CdS [P63mc]; DFT-r2SCAN; D_calc: 4.72 g/cm³; energy relative to competing phases: -414 meV atom⁻¹; cohesive energy per atom: 2.82 eV atom⁻¹ [lab value: CdS (phase not stated): density = 4.82 g/cm³ (single crystal, hexagonal, class 6mm), cohesive energy = 132 kcal/mol, or 2.86 eV per atom (four-coordinate structure)]
ordered Hf2.5Zr0.5N2 [No. 12]; r2SCAN+rVV10; D_calc: 12.43 g/cm³; energy relative to competing phases: 77 meV atom⁻¹; cohesive energy per atom: 7.46 eV atom⁻¹; total DOS at the Fermi energy: 0.42 per eV per atom
Al3Pd5 [No. 139]; DFT-r2SCAN; D_calc: 8.87 g/cm³; energy relative to competing phases: 61 meV atom⁻¹; cohesive energy per atom: 4.70 eV atom⁻¹; total DOS at the Fermi energy: 0.34 per eV per atom [lab value: Al3Pd5 (Pbam): density = 9.073 g/cm³ (X-ray)]
NbNiOs [Cmcm]; r2SCAN+rVV10; D_calc: 13.33 g/cm³; energy relative to competing phases: 138 meV atom⁻¹; cohesive energy per atom: 6.92 eV atom⁻¹; total DOS at the Fermi energy: 1.02 per eV per atom
Pt2Sr3Zn3 [No. 63]; DFT-r2SCAN; D_calc: 7.17 g/cm³; energy relative to competing phases: 0 meV atom⁻¹; cohesive energy per atom: 3.29 eV atom⁻¹; total DOS at the Fermi energy: 0.51 per eV per atom
BaI6Sr2 [No. 15]; DFT-r2SCAN; D_calc: 4.23 g/cm³; energy relative to competing phases: 15 meV atom⁻¹; cohesive energy per atom: 3.44 eV atom⁻¹
AuHf4Pd [No. 123]; DFT-r2SCAN; D_calc: 14.23 g/cm³; energy relative to competing phases: 2 meV atom⁻¹; cohesive energy per atom: 5.98 eV atom⁻¹; total DOS at the Fermi energy: 0.63 per eV per atom
lead sesquioxide [No. 14]; r2SCAN+rVV10; D_calc: 10.01 g/cm³; energy relative to competing phases: -5 meV atom⁻¹; cohesive energy per atom: 4.10 eV atom⁻¹ [lab value: density = 10.05 g/cm³ (monoclinic)]
CaCuPd [No. 62]; DFT-r2SCAN; D_calc: 6.12 g/cm³; energy relative to competing phases: 67 meV atom⁻¹; cohesive energy per atom: 3.78 eV atom⁻¹; total DOS at the Fermi energy: 0.33 per eV per atom
Ge4Ir3 [No. 62]; DFT-r2SCAN; D_calc: 12.89 g/cm³; energy relative to competing phases: 54 meV atom⁻¹; cohesive energy per atom: 5.56 eV atom⁻¹; total DOS at the Fermi energy: 0.12 per eV per atom
Gd7Mo12O48Pr [No. 8]; DFT-r2SCAN; D_calc: 4.41 g/cm³; energy relative to competing phases: 12 meV atom⁻¹
magnesium peroxide [No. 205]; DFT-r2SCAN; D_calc: 3.33 g/cm³; energy relative to competing phases: 120 meV atom⁻¹; cohesive energy per atom: 4.33 eV atom⁻¹ [lab value: density = 3.3 g/cm³, cohesive energy = 303.6 kcal/mol (single crystal, atomization enthalpy at 298.15 K)]